Simulation summary

Crystal, Theory, Remark, "Log10 of the backward rate constant in s⁻¹ (300 °C, per site at unit coverages)"
*AlHF → *AlF + *H over Mo(110), harmonic transition-state theory on r²SCAN+rVV10//rev-vdW-DF2, the same calculation in rev-vdW-DF2 missed its lab check on barriers, 9.9